Relaxed structures from a DFT study of Al(CH3)3Cl adsorbed on Al-terminated Al3Ta(110) precovered with 8.6 C per nm²

They can include metastable forms and reference structures, such as a clean host or a free molecule. Learned potentials proposed many of the starting structures, and made any amorphous part.

A slab (Al67C15ClH9Ta18), relaxed in rev-vdW-DF2 with the first 48 atoms held:
110
Lattice="10.8783 0 0 -2.7196 12.8247 0 0 0 27.5" pbc="T T F"
Al 1.36 2.138 6
Al 4.079 2.138 6
Al 6.799 2.138 6
Al 9.518 2.138 6
Al -1.36 6.412 6
Al 1.36 6.412 6
Al 4.079 6.412 6
Al 6.799 6.412 6
Al -1.36 10.687 6
Al 1.36 10.687 6
Al 4.079 10.687 6
Al 6.799 10.687 6
Al 0 0 7.36
Ta 2.72 0 7.36
Al 5.439 0 7.36
Ta 8.159 0 7.36
Ta 0 4.275 7.36
Al 2.72 4.275 7.36
Ta 5.439 4.275 7.36
Al 8.159 4.275 7.36
Al 0 8.55 7.36
Ta 2.72 8.55 7.36
Al 5.439 8.55 7.36
Ta 8.159 8.55 7.36
Al 1.36 2.138 8.72
Al 4.079 2.138 8.72
Al 6.799 2.138 8.72
Al 9.518 2.138 8.72
Al -1.36 6.412 8.72
Al 1.36 6.412 8.72
Al 4.079 6.412 8.72
Al 6.799 6.412 8.72
Al -1.36 10.687 8.72
Al 1.36 10.687 8.72
Al 4.079 10.687 8.72
Al 6.799 10.687 8.72
Ta 0 0 10.079
Al 2.72 0 10.079
Ta 5.439 0 10.079
Al 8.159 0 10.079
Al 0 4.275 10.079
Ta 2.72 4.275 10.079
Al 5.439 4.275 10.079
Ta 8.159 4.275 10.079
Ta 0 8.55 10.079
Al 2.72 8.55 10.079
Ta 5.439 8.55 10.079
Al 8.159 8.55 10.079
Al 4.024 2.113 11.246
Al 1.237 2.123 11.265
Al 6.753 2.11 11.306
Al 9.461 2.087 11.303
Al 4.082 10.692 11.329
Al 1.388 6.324 11.521
Al 4.072 6.395 11.505
Al -1.338 6.463 11.533
Al -1.37 10.76 11.493
Al 6.815 10.764 11.48
Al 6.845 6.335 11.552
Al 1.369 10.844 11.587
Ta 2.558 0.325 12.706
Ta 2.607 8.61 12.745
Ta 8.051 0.094 12.829
Al 8.066 3.904 12.825
Ta 0.006 4.107 12.846
Al 5.248 8.734 12.824
Al 2.652 3.684 12.85
Ta 5.399 4.069 12.851
Ta 8.136 8.536 12.892
Al 10.785 0.197 13.02
Al 5.332 0.441 13.03
Al -0.05 8.904 12.995
C 1.259 2.172 13.348
C 6.61 2.303 13.381
C 4.147 7.112 13.516
C 1.539 5.26 13.576
C 6.897 5.44 13.584
C -1.213 7.204 13.607
C 1.781 10.174 13.768
Al 3.786 10.858 13.96
C 9.341 0.871 14.274
Al 0.673 6.842 14.303
C 6.647 8.71 14.268
Al 6.674 10.742 14.348
Al -1.587 11.003 14.3
C 9.381 3.805 14.412
Al 3.314 5.601 14.411
Al 5.899 6.899 14.434
C 3.978 3.711 14.464
Al 8.681 5.727 14.542
C 3.961 0.652 14.563
Al 0.832 11.55 14.829
Al -0.157 2.238 14.934
Al 7.991 2.24 14.934
Al 2.574 2.106 15.002
Al 5.307 2.216 15.065
H -0.273 7.838 16.215
C 0.454 7.02 16.348
H 0.096 5.989 16.501
Cl 8.142 6.145 16.807
H 1.362 7.284 16.899
H -1.842 9.439 17.522
Al -0.99 7.073 18.082
C -1.488 8.927 18.432
H -0.638 9.509 18.824
H -0.264 4.73 18.875
H 8.583 8.988 19.179
C -0.439 5.704 19.36
H 0.491 5.989 19.876
H 9.672 5.551 20.135

A slab (Al67C15ClH9Ta18), relaxed in rev-vdW-DF2 with the first 48 atoms held:
110
Lattice="10.8783 0 0 -2.7196 12.8247 0 0 0 27.5" pbc="T T F"
Al 1.36 2.138 6
Al 4.079 2.138 6
Al 6.799 2.138 6
Al 9.518 2.138 6
Al -1.36 6.412 6
Al 1.36 6.412 6
Al 4.079 6.412 6
Al 6.799 6.412 6
Al -1.36 10.687 6
Al 1.36 10.687 6
Al 4.079 10.687 6
Al 6.799 10.687 6
Al 0 0 7.36
Ta 2.72 0 7.36
Al 5.439 0 7.36
Ta 8.159 0 7.36
Ta 0 4.275 7.36
Al 2.72 4.275 7.36
Ta 5.439 4.275 7.36
Al 8.159 4.275 7.36
Al 0 8.55 7.36
Ta 2.72 8.55 7.36
Al 5.439 8.55 7.36
Ta 8.159 8.55 7.36
Al 1.36 2.138 8.72
Al 4.079 2.138 8.72
Al 6.799 2.138 8.72
Al 9.518 2.138 8.72
Al -1.36 6.412 8.72
Al 1.36 6.412 8.72
Al 4.079 6.412 8.72
Al 6.799 6.412 8.72
Al -1.36 10.687 8.72
Al 1.36 10.687 8.72
Al 4.079 10.687 8.72
Al 6.799 10.687 8.72
Ta 0 0 10.079
Al 2.72 0 10.079
Ta 5.439 0 10.079
Al 8.159 0 10.079
Al 0 4.275 10.079
Ta 2.72 4.275 10.079
Al 5.439 4.275 10.079
Ta 8.159 4.275 10.079
Ta 0 8.55 10.079
Al 2.72 8.55 10.079
Ta 5.439 8.55 10.079
Al 8.159 8.55 10.079
Al 4.024 2.113 11.245
Al 1.237 2.122 11.264
Al 6.753 2.11 11.307
Al 9.46 2.087 11.303
Al 4.082 10.692 11.328
Al 1.387 6.323 11.518
Al 4.072 6.396 11.503
Al -1.338 6.464 11.534
Al -1.37 10.761 11.496
Al 6.815 10.764 11.479
Al 6.845 6.335 11.551
Al 1.368 10.844 11.587
Ta 2.558 0.326 12.706
Ta 2.603 8.61 12.748
Ta 8.05 0.094 12.83
Al 2.652 3.681 12.848
Al 8.066 3.907 12.826
Ta 0.005 4.106 12.842
Ta 5.398 4.069 12.85
Al 5.246 8.736 12.822
Ta 8.136 8.537 12.892
Al 10.785 0.197 13.021
Al 5.331 0.442 13.032
Al -0.052 8.913 13.012
C 1.257 2.173 13.348
C 6.609 2.306 13.383
C 4.145 7.114 13.513
C 1.54 5.262 13.561
C 6.895 5.441 13.583
C -1.216 7.207 13.611
C 1.78 10.178 13.769
Al 3.784 10.859 13.959
C 9.339 0.875 14.272
Al 0.669 6.837 14.301
C 6.644 8.711 14.265
Al 6.672 10.742 14.347
Al -1.59 11.006 14.308
C 9.382 3.811 14.415
Al 3.312 5.603 14.403
Al 5.895 6.901 14.432
C 3.976 3.713 14.463
Al 8.675 5.73 14.546
C 3.96 0.654 14.565
Al 0.83 11.553 14.831
Al -0.158 2.24 14.934
Al 7.99 2.243 14.935
Al 2.572 2.107 15.002
Al 5.306 2.218 15.065
H -0.26 7.71 16.324
H 0.113 5.839 16.384
C 0.465 6.883 16.357
Cl 8.13 6.172 16.801
H 1.393 7.08 16.904
Al -0.872 6.651 18.14
H -1.506 9.149 18.165
H -0.32 4.142 18.354
C -1.187 8.412 18.92
C -0.393 4.992 19.052
H -0.277 8.806 19.401
H 0.578 5.08 19.565
H 8.907 8.375 19.694
H 9.738 4.725 19.816

A slab (Al66C12Ta18), relaxed in rev-vdW-DF2 with the first 48 atoms held:
96
Lattice="10.8783 0 0 -2.7196 12.8247 0 0 0 27.5" pbc="T T F"
Al 1.36 2.138 6
Al 4.079 2.138 6
Al 6.799 2.138 6
Al 9.518 2.138 6
Al -1.36 6.412 6
Al 1.36 6.412 6
Al 4.079 6.412 6
Al 6.799 6.412 6
Al -1.36 10.687 6
Al 1.36 10.687 6
Al 4.079 10.687 6
Al 6.799 10.687 6
Al 0 0 7.36
Ta 2.72 0 7.36
Al 5.439 0 7.36
Ta 8.159 0 7.36
Ta 0 4.275 7.36
Al 2.72 4.275 7.36
Ta 5.439 4.275 7.36
Al 8.159 4.275 7.36
Al 0 8.55 7.36
Ta 2.72 8.55 7.36
Al 5.439 8.55 7.36
Ta 8.159 8.55 7.36
Al 1.36 2.138 8.72
Al 4.079 2.138 8.72
Al 6.799 2.138 8.72
Al 9.518 2.138 8.72
Al -1.36 6.412 8.72
Al 1.36 6.412 8.72
Al 4.079 6.412 8.72
Al 6.799 6.412 8.72
Al -1.36 10.687 8.72
Al 1.36 10.687 8.72
Al 4.079 10.687 8.72
Al 6.799 10.687 8.72
Ta 0 0 10.079
Al 2.72 0 10.079
Ta 5.439 0 10.079
Al 8.159 0 10.079
Al 0 4.275 10.079
Ta 2.72 4.275 10.079
Al 5.439 4.275 10.079
Ta 8.159 4.275 10.079
Ta 0 8.55 10.079
Al 2.72 8.55 10.079
Ta 5.439 8.55 10.079
Al 8.159 8.55 10.079
Al 4.021 2.113 11.247
Al 1.237 2.116 11.254
Al 6.741 2.108 11.309
Al 9.452 2.079 11.292
Al 4.099 10.69 11.328
Al 1.386 6.327 11.507
Al 6.858 6.344 11.548
Al 4.079 6.396 11.492
Al -1.337 6.468 11.542
Al -1.368 10.768 11.489
Al 6.817 10.763 11.479
Al 1.385 10.84 11.576
Ta 2.56 0.329 12.705
Ta 8.046 0.085 12.83
Al 8.06 3.857 12.838
Ta -0.015 4.06 12.798
Ta 2.605 8.593 12.778
Al 5.253 8.688 12.821
Al 2.648 3.669 12.856
Ta 5.387 4.097 12.851
Ta 8.153 8.571 12.883
Al 10.785 0.232 13.017
Al 5.332 0.458 13.048
Al -0.046 9.021 13.089
C 1.24 2.155 13.345
C 6.595 2.313 13.388
C 1.52 5.246 13.488
C 6.936 5.425 13.55
C 4.195 7.044 13.495
C -1.187 7.263 13.649
C 1.787 10.193 13.76
Al 3.789 10.86 13.957
Al 0.712 6.846 14.21
C 9.327 0.862 14.283
C 6.658 8.7 14.251
Al 6.674 10.736 14.326
Al -1.596 11.045 14.313
C 9.379 3.78 14.441
Al 3.239 5.637 14.446
C 3.953 3.738 14.467
Al 8.74 5.713 14.456
Al 5.943 6.87 14.461
C 3.957 0.666 14.574
Al 0.835 11.563 14.835
Al -0.169 2.238 14.949
Al 2.559 2.104 15.01
Al 7.971 2.229 14.954
Al 5.287 2.247 15.071
